Computed values

We ran r²SCAN on LuRu$_2$Ge$_2$ (space group I4/mmm, No. 139) and found that its net moment is 0.0 μB per atom.
We ran r²SCAN+rVV10 on PbO (space group P2$_1$/m, No. 11) and found that its net moment is 0.0 μB per atom.
We ran r²SCAN on AcTc$_4$Sn$_2$ (space group Cmmm, No. 65) and found that its net moment is 0.0 μB per atom.
When Rb2AgCeCl6 (space group Fm-3m) is calculated with r²SCAN+rVV10 (remark: the magnetic order is undecided), the net moment is 0.1 μB per atom.
We ran r²SCAN on AgBiF$_4$ (space group P4/mmm, No. 123) and found that its net moment is 0.0 μB per atom.
We ran r²SCAN+rVV10 on LiInTe$_2$ (space group P3m1, No. 156) and found that its net moment is 0.0 μB per atom.
When Ba$_2$(CN$_2$)F$_2$ (space group Fmm2, No. 42) is calculated with r²SCAN, the net moment is 0.0 μB per atom.
When Au$_2$InPb$_2$Bi (space group P-4m2, No. 115) is calculated with r²SCAN, the net moment is 0.0 μB per atom.
When Ag2S (space group Cmcm) is calculated with r²SCAN+rVV10, the net moment is 0.0 μB per atom.
We ran r²SCAN+rVV10 on Tl3InCl4 (space group P4mm) and found that its net moment is 0.0 μB per atom.
When LiMg$_2$Sn (space group Fm-3m, No. 225) is calculated with r²SCAN, the net moment is 0.0 μB per atom.
When MgTa2S4 (space group Imm2) is calculated with r²SCAN, the net moment is 0.0 μB per atom.
When CaGdIr$_2$H$_4$ (space group Amm2, No. 38) is calculated with r²SCAN (remark: the magnetic order is undecided), the net moment is 0.0 μB per atom.
When CaI2 (space group P-3m1) is calculated with r²SCAN+rVV10, the net moment is 0.0 μB per atom.
When Na$_2$TlYO$_4$ (space group P2/m, No. 10) is calculated with r²SCAN, the net moment is 0.0 μB per atom.
When RbBr$_2$F (space group P4/mmm, No. 123) is calculated with r²SCAN+rVV10, the net moment is 0.0 μB per atom.